We ran HSE06-D3(BJ)//r²SCAN+rVV10 on the reaction MoCl5 → MoCl4* + Cl* at a full inhibitor layer of phenylphosphonic acid (bound by PhPO3H2 + OH* → PC6H6O3* + H2O; 3.6 per nm²) on amorphous Al2O3 with 7.2 OH/nm² (simulation cell cross-section 1.11 nm²) (remark: not checked against measurements; a higher saddle may lie on the way; an unconfirmed saddle; one patch of a glass that a learned potential made; the slab has a lower form) and found that its apparent barrier (transition state vs. separated reactants) is 1.81 eV, its transition-state energy relative to the adsorbed state is 2.91 eV and its ΔE_TS = E_TS(with inhibitor) − E_TS(without inhibitor), best site on each surface is 3.77 eV.
When the reaction HfCl4 → HfCl3* + Cl* at a full inhibitor layer of aniline (bound by aniline + OH* → C6H6N* + H2O; 3.3 per nm²) on hydroxyl-covered hexagonal La2O3(0001) (OH coverage 10.0 nm⁻²) (simulation cell cross-section 1.20 nm²) is calculated with r²SCAN+rVV10 (remark: not checked against measurements; from a constrained structure, not a true saddle; other bonds change too; the slab has a lower form; the surface has many forms, and lower ones may exist; the top may be a constrained point on the way into the layer), the apparent barrier (transition state vs. separated reactants) is 0.03 eV and the ΔE_TS = E_TS(with inhibitor) − E_TS(without inhibitor), best site on each surface is 3.22 eV.
We ran r²SCAN+rVV10 on the reaction N-H* + Hf(NMe2)4 → N-Hf(NMe2)3* + HNMe2 (Hf(NMe2)4 = tetrakis(dimethylamido)hafnium) at a full inhibitor layer of phenol (bound by phenol → C6H5O* + H*; 1.7 per nm²) on non-crystalline Si3N4 with 4.3 surface NH2 and 4.3 surface NH per square nanometer (simulation cell cross-section 1.16 nm²) (remark: not checked against measurements; its edge-sharing tetrahedra may be unusually reactive; one patch of a glass that a learned potential made; the slab has a lower form) and found that its apparent barrier (transition state vs. separated reactants) is -0.26 eV, its transition-state energy relative to the adsorbed state is 0.87 eV, its ΔE_TS = E_TS(with inhibitor) − E_TS(without inhibitor), best site on each surface is 0.65 eV, its final-state energy with products adsorbed, relative to reactants at infinite separation is -0.82 eV and its ΔE_rxn (separated reactants → separated products) is -0.95 eV.
When the reaction Si(OH)(OtBu)3 → Si(OH)(OtBu)2* + OtBu* (Si(OH)(OtBu)3 = tris(tert-butoxy)(hydroxy)silane) at a full inhibitor layer of butanethiol (bound by BuSH → C4H9S* + ½ H2; 5.9 per nm²) on bare Mo(110) surface (simulation cell cross-section 1.54 nm²) is calculated with optB88-vdW//r²SCAN+rVV10 (remark: not checked against measurements; a structure isn't fully relaxed; a surface atom is drawn up, over an unknown barrier; from a constrained structure, not a true saddle), the apparent barrier (transition state vs. separated reactants) is 9.42 eV, the transition-state energy relative to the adsorbed state is 10.31 eV and the ΔE_TS = E_TS(with inhibitor) − E_TS(without inhibitor), best site on each surface is 10.93 eV.
We ran optB88-vdW//r²SCAN+rVV10 on the reaction AlH3(NMe3) → AlH3* + NMe3* (AlH3(NMe3) = trihydrido(trimethylamine)aluminium) at a full inhibitor layer of aniline (bound by aniline → C6H6N* + ½ H2; 4.5 per nm²) on clean (100) surface of TiN (simulation cell cross-section 1.78 nm²) (remark: not checked against measurements; a higher saddle may lie on the way; from a constrained structure, not a true saddle; the inhibitors move aside, over an unknown barrier) and found that its apparent barrier (transition state vs. separated reactants) is 2.22 eV and its ΔE_TS = E_TS(with inhibitor) − E_TS(without inhibitor), best site on each surface is 3.63 eV.
When the reaction Ru(EtCp)2 → C14H17Ru* + H* (by C-H scission; Ru(EtCp)2 = bis(ethylcyclopentadienyl)ruthenium) at a full inhibitor layer of bis(dimethylamino)dimethylsilane (bound by SiMe2(NMe2)2 + H* → SiC4H12N* + C2H7N; 1.9 per nm²) on disordered RuO2 on Ru(0001) with an OH density of 3.8 nm⁻² (ruthenium native-oxide model) (simulation cell cross-section 1.57 nm²) is calculated with optB88-vdW//r²SCAN+rVV10 (remark: not checked against measurements; an unconfirmed saddle; its electronic state is in doubt; one patch of a glass that a learned potential made), the apparent barrier (transition state vs. separated reactants) is 2.25 eV, the transition-state energy relative to the adsorbed state is 3.25 eV and the ΔE_TS = E_TS(with inhibitor) − E_TS(without inhibitor), best site on each surface is 2.77 eV.
When the reaction Ru(EtCp)* + H2 → RuH* + EtCpH on methylated amorphous SiO2 (a model of SiOCH), with 2.8 Si-CH3 and 1.4 OH per nm², carrying the product of O-H* + Ru(EtCp)(NC4H4) → O-Ru(EtCp)* + pyrrole (simulation cell cross-section 1.45 nm²) is calculated with HSE06-D3(BJ)//r²SCAN+rVV10 (remark: not checked against measurements; from a constrained structure, not a true saddle; one patch of a glass that a learned potential made; the reference surface relaxed to a lower form; the slab may have a lower form), the apparent barrier (transition state vs. separated reactants) is 0.60 eV.
When the reaction [C2H5O]* + Ru(tmm)(CO)3 → [C2H5O]Ru(tmm)(CO)2* + CO (Ru(tmm)(CO)3 = tricarbonyl(trimethylenemethane)ruthenium) at a full inhibitor layer of ethanol (bound by EtOH + OH* → C2H5O* + H2O; 4.5 per nm²) on hydroxylated ZrO2(-111) in the monoclinic phase, with 4.5 bridging OH/nm² (simulation cell cross-section 1.33 nm²) is calculated with rev-vdW-DF2//r²SCAN+rVV10 (remark: not checked against measurements; an unconfirmed saddle), the apparent barrier (transition state vs. separated reactants) is 1.90 eV and the transition-state energy relative to the adsorbed state is 2.28 eV.
We ran r²SCAN+rVV10 on the reaction MoO2Cl2 → MoO2Cl* + Cl* at a full inhibitor layer of pyridine (bound by pyridine → C5H4N* + ½ H2; 4.2 per nm²) on bare Pt(111) (1.67 nm² cell) (remark: not checked against measurements; from a constrained structure, not a true saddle; the inhibitors move aside, over an unknown barrier; the top may be a constrained point on the way into the layer) and found that its apparent barrier (transition state vs. separated reactants) is -0.48 eV and its ΔE_TS = E_TS(with inhibitor) − E_TS(without inhibitor), best site on each surface is 1.12 eV.
We ran optB88-vdW//r²SCAN+rVV10 on the reaction HfCl4 → HfCl3* + Cl* at a full inhibitor layer of hexafluoroacetylacetone (enol) (bound by Hhfac + OH* → C5HO2F6* + H2O; 2.5 per nm²), less one molecule per cell, on amorphous HfO2 with 6.7 OH/nm² (simulation cell cross-section 1.19 nm²) (remark: not checked against measurements; one patch of a glass that a learned potential made; the reference layer relaxed to a lower form) and found that its apparent barrier (transition state vs. separated reactants) is -1.06 eV, its transition-state energy relative to the adsorbed state is 0.36 eV, its ΔE_TS = E_TS(with inhibitor) − E_TS(without inhibitor), best site on each surface is 0.94 eV and its final-state energy with products adsorbed, relative to reactants at infinite separation is -1.83 eV.
When the reaction HfCl4 → HfCl3* + Cl* at a full inhibitor layer of (dimethylamino)trimethylsilane (bound by SiMe3(NMe2) → SiC5H14N* + ½ H2; 2.0 per nm²), less one molecule per cell, on bare Rh(111) surface (simulation cell cross-section 0.99 nm²) is calculated with r²SCAN+rVV10 (remark: not checked against measurements; r2SCAN+rVV10's magnetism here may be an artefact), the apparent barrier (transition state vs. separated reactants) is -2.20 eV, the transition-state energy relative to the adsorbed state is 0.27 eV, the ΔE_TS = E_TS(with inhibitor) − E_TS(without inhibitor), best site on each surface is 0.27 eV and the final-state energy with products adsorbed, relative to reactants at infinite separation is -2.78 eV.
We ran optB88-vdW//r²SCAN+rVV10 on the reaction Mo(cht)(CO)3 → C10H7MoO3* + H* (by C-H scission, and then H2O leaves to the gas, taking the surface's OH with it; Mo(cht)(CO)3 = tricarbonyl(cycloheptatriene)molybdenum) on OH-covered wurtzite CoO(0001) (5.7 bridging OH/nm²) as a model for the native oxide on Co (simulation cell cross-section 1.40 nm²) (remark: r2SCAN+rVV10 missed its lab check on barriers; a lower path may exist; this method nearly closes the oxide's gap) and found that its apparent barrier (transition state vs. separated reactants) is 0.17 eV.